DFT results

formula, space group, system, functional, remark, result
F6FrPt, R-3m, -1% biaxial strain in the (0001) plane, r2SCAN meta-GGA, -, ρ 5.855 g/cm³; mean NN distance 2.070 Å; minimum distance from F to its nearest neighbors 1.899 Å; first-shell F bond distance (max.) 1.899 Å; perpendicular strain ε⊥ along the (0001) normal 1.125 %
BBr2MgNaO3Zn, R3, -, r2SCAN meta-GGA, -, static dielectric constant ε0 6.0
ordered SrNiSi2.5Ge0.5, Amm2, at 4 GPa, r2SCAN meta-GGA, without LO-TO splitting, highest-frequency Γ mode without LO–TO splitting 369 cm-1
AgAuPdSr, I-4m2, on the lattice of CaPdAuAg, DFT (PBEsol), -, ab-plane electron-phonon resistivity at 300 K 7.030 micro-ohm cm; phonon resistivity ρph parallel to c at T = 300 K 6.699 micro-ohm cm; electron-phonon coupling parameter 0.146; electron mean free path λ (300 K) 25.37 nm
GaIn3N3Sb, Pm, -, BEEF-vdW, -, volume 20.3 Å3/atom
Pt3Ru3W2, P-6m2, -, DFT-LDA, -, "near-Fermi-level density of states (DOS, window half-width ≈ 0.2 eV) 0.637 states/eV per atom"
AuC2K, P4/mmm, -, PBEsol+D3(BJ), -, theoretical band-gap energy 1.75 eV
ordered ZnSe0.25Te0.75, I-42m, -, r2SCAN meta-GGA, -, ρ 5.556 g/cm³; mean NN distance 2.542 Å; lattice parameter a 6.005 Å; cell length c 11.99 Å; avg. NN distance at the Zn site (4 neighbors) 2.601 Å
CN2Ta2Ti, Ama2, -, r2SCAN meta-GGA, -, ρ 11.02 g/cm³; mean NN distance 2.087 Å; lattice parameter a 5.798 Å; unit cell dimension b 9.193 Å; cell length c 5.086 Å; avg. NN distance at the Ti site (6 neighbors) 2.155 Å
ordered Al0.8Ga0.2N, Immm, -, HSE06 hybrid DFT, -, theoretical lowest direct bandgap 4.914 eV
Br6CdCsSc, P312, -, PET-MAD-S 1.6 (machine-learned potential), -, bulk modulus K 17 GPa
LaGaSe2, P21/m, -, DFT-LDA, -, volume 23.6 Å3/atom
ordered Mg0.5Hg0.5S, Pmc2_1, -, r²SCAN+D3(BJ)-ATM, -, E_f -0.98 eV/atom
AlBGaP3, P3m1, -, DFT (PBEsol), -, volume 17.3 Å3/atom
Cu3GeMg3, R-3m, -, DFT (PBEsol), -, E_f 0.01 eV/atom
GeSe2, P6_3mc, -4.5% biaxial strain in the (0001) plane, vdW-DF-cx, without LO-TO splitting, highest-frequency Γ mode without LO–TO splitting 258 cm-1